Simulation summary

[LDA] tetragonal Ti4LaCa2LiO12 [I4/mmm, #139], at 4 gigapascals: CBM effective mass = 0.53 m_e
[r²SCAN] monoclinic WSeO6 [P21, #4], lattice parameters set to WMoO6 values: CBM effective mass = 1.04 m_e
[PBEsol] orthorhombic MoW2O9 [Cmmm, #65], +2% equibiaxial strain in (001), other strain components zero (remark: doubtful: the gap is so narrow that the bands may be inverted): CBM effective mass = 0.23 m_e
[r²SCAN] monoclinic Nb2TaK3O9 [Cm, #8]: CBM effective mass = 0.49 m_e
[r²SCAN] orthorhombic TaScLa2O7 [Cmmm, #65], lattice parameters set to La2LuTaO7 values: CBM effective mass = 1.87 m_e
[mBJ] rhombohedral InBi2ScO6 [R-3, #148]: CBM effective mass = 0.60 m_e
[PBEsol] orthorhombic AlGaInN3 [Imm2, #44] (remark: doubtful): CBM effective mass = 0.26 m_e
[LAK] trigonal ordered In0.25Ga0.125Al0.625N [P3m1, #156], biaxially strained by +1.6% in the (0001) plane: CBM effective mass = 0.30 m_e
[r²SCAN] rhombohedral AlScO3 [R3c, #161] (remark: doubtful): CBM effective mass = 2.77 m_e
[PBE] SiO2 [C2/c]: CBM effective mass = 0.54 m_e [observed: SiO2 (amorphous): electron mass 0.5 m_e (film, tunnelling effective mass, thermally grown thin oxide, Fowler-Nordheim tunnelling)]
[WC] cubic TaCoSn2O6 [Fm-3m, #225] (remark: doubtful): CBM effective mass = 0.57 m_e
[PBEsol] monoclinic ordered Ta0.75Nb0.25N [C2, #5], +2.25% shear deformation between [010] and [100] (remark: doubtful): CBM effective mass = 0.49 m_e